First-principles data

crystal	case	theory	remark	(+1/0) charge transition level above the VBM of GaAs [eV]
interstitial H close to the interface of Al2O3 on the As-terminated (001) surface of GaAs	7.3 Å into the GaAs from interface 2, the lower As-terminated (001) face of GaAs against Al2O3, bonded to 1 As + 1 Ga at charge +1, bonded to 1 Ga at charge -1	HISS	one site in one model; a metastable level in HSE06; the same calculation in HSE06 missed its lab check	1.33